{"formula": "BaEuZr2O6", "sg": "P4/mmm", "xc": "r²SCAN", "magnetisation μ_0M [T]": 0.56}
{"formula": "Ca3MgZn3", "sg": "C2/m", "xc": "r²SCAN", "interband contribution to ε_2 at 0.5 eV": 110, "interband contribution to ε_2 at 0.75 eV": 50, "interband contribution to ε_2 at 1 eV": 29, "interband contribution to ε_2 at 1.25 eV": 21, "interband contribution to ε_2 at 1.5 eV": 13, "interband contribution to ε_2 at 2 eV": 7.2}